Within GGA-PBEsol, SnSi5GeC5 (space group Pm) is found to have an E_f of 0.21 eV atom⁻¹.
Within rev-vdW-DF2, C54 TiGe₂ (space group Fddd) (remark: doubtful: it includes the strain energy of another functional's geometry) is found to have an E_f of -0.46 eV atom⁻¹.
Within r2SCAN+D4, Se₃S (space group Im-3m) is found to have an E_f of 0.31 eV atom⁻¹.
Within GGA-PBEsol, Sc₂In₂Al₃N₇ (space group R3m) is found to have an E_f of -1.04 eV atom⁻¹.
Within r²SCAN, NiAsP (space group Pca2₁) is found to have an E_f of -0.33 eV atom⁻¹.
AlCu (space group C2/m) was studied in PET-OMat-S (machine-learned potential) (remark: doubtful: it relaxed to a cell whose proportions differ from the given one's by over 8%), where its E_f equals -0.16 eV atom⁻¹. As measured, AlCu (η2, C2/m) has a formation enthalpy of -39.9 kJ/mol.
TaNbCS (space group Imm2) was studied in MACE-MPA-0 (machine-learned potential), where its E_f equals -0.54 eV atom⁻¹.
Within PBE+D3, In4Al3GaO12 (space group R3) (remark: doubtful: it includes the strain energy of another functional's geometry) is found to have an E_f of -2.17 eV atom⁻¹.
Within PBEsol+D3, a 2D sheet of ordered In₀.₇₅Ga₀.₂₅Se (space group P2₁/m) (1L) (remark: doubtful: it includes the strain energy of another functional's geometry) is found to have an E_f of -0.43 eV atom⁻¹.
Pr₂TiAlO₆ (space group R-3) was studied in r2SCAN+rVV10 (remark: doubtful: the cell isn't fully relaxed), where its E_f equals -3.73 eV atom⁻¹.
Within DFT-LDA, PdTa₂S₅Se (space group Cm) is found to have an E_f of -1.04 eV atom⁻¹.
A 2D sheet of Ga₈Te₃SeS₄ was studied in DFT-LDA (remark: doubtful: it includes the strain energy of another functional's geometry), where its E_f equals -0.47 eV atom⁻¹.
Within PBE+D3, a sheet of Sb4Se3S3 is found to have an E_f of -0.18 eV atom⁻¹.
Within GGA-PBE, Cs₄BiNbBr₁₂ (space group R-3m) is found to have an E_f of -1.41 eV atom⁻¹.
Within GGA-PBE, a 2D sheet of NbSSe (space group R3m) (1L) (remark: doubtful: it includes the strain energy of another functional's geometry) is found to have an E_f of -0.94 eV atom⁻¹.
Within GGA-PBE, ScAlO₃ (space group C2/m) (remark: doubtful: it includes the strain energy of another functional's geometry) is found to have an E_f of -3.26 eV atom⁻¹.
Within GGA-PBEsol, CdZn₅S₄TeSe (space group Cm) is found to have an E_f of -0.67 eV atom⁻¹.
ScVB₂ (space group Pmn2₁) was studied in GGA-PBEsol, where its E_f equals -0.61 eV atom⁻¹.
AuGa₂ (space group I4/mcm) was studied in PET-OMAD-S (machine-learned potential), where its E_f equals -0.14 eV atom⁻¹.
Within GGA-PBE, α-cristobalite SiO₂ is found to have an E_f of -2.80 eV atom⁻¹. In experiments on SiO2 (P41212), the formation enthalpy is -909.5 kJ/mol (α-cristobalite, 298 K).
ZrWC₂ (space group P-6m2) was studied in PET-OMAD-S (machine-learned potential), where its E_f equals -0.21 eV atom⁻¹.
Within GGA-PBE, Ga₂AlBP₄ (space group Pm) is found to have an E_f of -0.32 eV atom⁻¹.
Within PET-OMAD-S (machine-learned potential), ordered Ge₀.₃Si₀.₇ (space group Imm2) is found to have an E_f of 0.01 eV atom⁻¹.
CoAu (space group P4/mmm) was studied in r²SCAN (remark: doubtful: it includes the strain energy of another functional's geometry), where its E_f equals 0.22 eV atom⁻¹.